DFT results

At the r²SCAN level, an O atom (neighbours Zn at 1.98 Å (which has 4 O), In at 2.04 Å (5 O), Zn at 2.10 Å (4 O), Zn at 2.11 Å (4 O); 2.33 Å from the defect) at interstitial H (charge 0; as H on metal; nearest metals Zn at 1.7 Å, Ga at 2.4 Å, Zn at 2.5 Å, Ga at 2.8 Å and In at 3.0 Å) in amorphous InGaZnO$_{4}$ quenched at 270 K/ps (remark: a learned potential made the glass; the structure isn't a minimum in HSE06; this form is never the stable one in HSE06) shows a contact hyperfine parameter for O-17 of -47.4 MHz, a principal ¹⁷O hyperfine coupling constant of smallest magnitude of -24.6 MHz, a ¹⁷O hyperfine coupling A$_{yy}$ (intermediate-magnitude principal value) of -24.9 MHz and a ¹⁷O hyperfine principal value (largest in magnitude) of -92.7 MHz.